{"compound": "Nb2AlC MAX phase", "space_group": "P63/mmc, #194", "system": "at 3 GPa", "method": "DFT (PBE)", "remark": "without LO-TO splitting", "highest Γ-point phonon frequency [1/cm]": 642}
{"compound": "Pb3HfSn2O9", "space_group": "Cmmm, #65", "method": "MACE-MPA-0 (machine-learned potential)", "remark": "without LO-TO splitting", "highest Γ-point phonon frequency [1/cm]": 746}
{"compound": "trisodium arsenide", "space_group": "Fm-3m, #225", "system": "uniaxial [110] strain of -1.5%", "method": "PBE+D3", "remark": "without LO-TO splitting", "highest Γ-point phonon frequency [1/cm]": 186}
{"compound": "CrHfN2", "space_group": "P4/mmm, #123", "method": "PET-OMat-S (machine-learned potential)", "remark": "without LO-TO splitting", "highest Γ-point phonon frequency [1/cm]": 515}
{"compound": "ordered Ga0.875Al0.125As0.75Sb0.25", "space_group": "Pm, #6", "method": "GFN1-xTB (tight binding)", "remark": "without LO-TO splitting", "highest Γ-point phonon frequency [1/cm]": 347}
{"compound": "In6As5Sb", "space_group": "Cm", "method": "PET-OMat-S (machine-learned potential)", "remark": "without LO-TO splitting", "highest Γ-point phonon frequency [1/cm]": 208}
{"compound": "ordered Sn0.5Si0.5O2", "space_group": "Cmmm, #65", "method": "rev-vdW-DF2", "remark": "without LO-TO splitting", "highest Γ-point phonon frequency [1/cm]": 798}
{"compound": "SnMgGe2N4", "space_group": "Cm, #8", "method": "MACE-MPA-0+D3(BJ) (machine-learned potential)", "remark": "without LO-TO splitting", "highest Γ-point phonon frequency [1/cm]": 803}
{"compound": "ordered Zn0.5Hg0.5Se0.5Te0.5", "space_group": "Pmm2, #25", "method": "DFT (PBE)", "remark": "without LO-TO splitting", "highest Γ-point phonon frequency [1/cm]": 172}
{"compound": "InGaN2", "space_group": "R3m", "method": "PET-OMat-S (machine-learned potential)", "remark": "without LO-TO splitting", "highest Γ-point phonon frequency [1/cm]": 621}
{"compound": "ordered Ta0.5Nb0.5N", "space_group": "P4/mmm, #123", "method": "MACE-MPA-0 (machine-learned potential)", "remark": "without LO-TO splitting", "highest Γ-point phonon frequency [1/cm]": 417}
{"compound": "ordered Mg0.5Zn0.5O", "space_group": "R-3m, #166", "system": "uniaxial [0001] strain of -1.2%", "method": "DFT (PBE)", "remark": "without LO-TO splitting", "highest Γ-point phonon frequency [1/cm]": 526}
{"compound": "Mg2AsBr", "space_group": "R3m, #160", "system": "at 8 GPa", "method": "vdW-DF-cx", "remark": "without LO-TO splitting", "highest Γ-point phonon frequency [1/cm]": 366}
{"compound": "Al2NP", "space_group": "R3m, #160", "system": "uniaxial [0001] strain of -2.25%", "method": "PET-OMat-S+D3(BJ) (machine-learned potential)", "remark": "without LO-TO splitting", "highest Γ-point phonon frequency [1/cm]": 669}
{"compound": "Hf2SiC", "space_group": "P4/mmm, #123", "method": "PET-OMAD-S (machine-learned potential)", "remark": "without LO-TO splitting", "highest Γ-point phonon frequency [1/cm]": 452}
{"compound": "Pb3C2Ge", "space_group": "P3m1, #156", "method": "PET-OMAD-S (machine-learned potential)", "remark": "without LO-TO splitting", "highest Γ-point phonon frequency [1/cm]": 541}